ωB97M-V/SMD//B3LYP-D4 run on the second transition state in the aqueous cleavage of the Y-O bond of Y(OH)2(H2O)-OY(OH)2(H2O) (a cluster model of Y2O3) by HCl, 3 further explicit waters, etchant at 1 mol/L, its parts already together, a path on which the metal first binds the new group; at this point: Y-O breaks finished: Y-O Wiberg bond order (bond to the leaving group) = 0.07
ωB97M-V/SMD//B3LYP-D4 run on third transition state (TS3) for H₂O₂ cleaving the Y-O bond of the YCl₂(H₂O)-OY(OH)₂(H₂O) cluster model of Y₂O₃ in aqueous solution, with the O-O bond of H₂O₂ retained, 3 further explicit waters, etchant at 1 mol/L, a path on which the metal first binds the new group; at this point: Y-O breaks and H transfer finished: Y-O Wiberg bond order (bond to the leaving group) = 0.17, intrinsic atomic orbital charge on the central Y = 1.20 e, intrinsic atomic orbital charge on the leaving O = -0.75 e